Task: estimate the r2SCAN meta-GGA result for ZnIrLa (P$\bar{6}$2m).
Answer: energy of formation -0.7 eV per atom

Task: estimate the vdW-DF-cx result for LiAu4 (Immm).
Answer: energy of formation -0.2 eV per atom